With hybrid DFT (HSE06), we obtain for TlCr₂RhO₈ (space group P3̄m1) a theoretical band gap of 2.41 eV. With r2SCAN+U, we obtain for Ca₃Cr₂O₇ (space group Cmc2₁) a gap slope with pressure of -4.5 meV/GPa, a theoretical gap slope with log volume of 0.74 eV, a theoretical least direct gap slope with log volume of 0.69 eV, a log moment slope with log volume of 0.47 and a hydrostatic bulk modulus of 165 GPa.